DFT results

PET-MAD predicts that the Mg-Au-Ga compound MgAuGa (space group P-62m) (temperature: 800) has a CTE anisotropy Δα (max − min over a, b and c) between 300 K and 800 K, from MD using a universal MLIP of 29.4 10⁻⁶/K.